With TASK, we obtain for NaHCl2 (Pnnm) a calculated minimum direct band gap of 8.959 eV.
With MACE-MPA-0 (machine-learned potential), we obtain for Ta₄Mn (I4/m) a volume per atom of 16.6 Å^3/atom.
Calculations on CaRh₃Si₂ (P6/mmm) with PBEsol yield a volume per atom of 15.9 Å^3/atom.
With TASK, we obtain for beta-Al₂TiO₅ (Cmcm) (+2% uniaxial strain along [001], other dimensions held) a mh* (harmonic average over directions) of 1.132 mₑ.
Calculations on MnAl₃ (P4₂/mnm) (-0.8% biaxial strain in the (001) plane) with PBEsol yield an ε⊥ (normal to the (001) plane) of 1.025 %.
Calculations on Rh2Ni3 (Immm) (-1.5% biaxial strain in the (001) plane) with PBEsol yield a calculated band gap of 0.00 eV.
With rVV10, we obtain for C₈H₆N₂O₂Se₄ (P1̄) a volume per atom of 13.0 Å^3/atom.
Calculations on C13H17F2N5O2Pt (P-1) with r²SCAN+D3(BJ) yield a static relative permittivity of 4.6.
With vdW-DF-C09, we obtain for LiNbIrAl (F4̄3m) (remark: without LO-TO splitting) an ω_max(Γ) of 463 cm⁻¹.
Calculations on CaLaPt₂Ni₆B₂ (P6/mmm) (-1% biaxial strain in the (0001) plane) with r²SCAN yield an electronic DOS in a window of about ±0.4 eV centered on the Fermi energy of 0.408 states/eV per atom, a strain energy per atom of 2.742 meV per atom and an average in-plane stress (tensile positive) of -3.299 GPa.
Calculations on scheelite-type LuVO₄ (+3% uniaxial strain along [110]) with PBEsol yield an absorption edge at α = 10 μm⁻¹ of 3.004 eV, a spectral reflectance at 589 nm of 19.73 %, a n at 589 nm of 2.598, an extinction coefficient k at 589 nm of 0.000 and a n at 193 nm of 2.159.
With rVV10, we obtain for C₂₂H₁₀Cl₄N₂ (P1̄) an electron effective mass m* of 2.05 mₑ.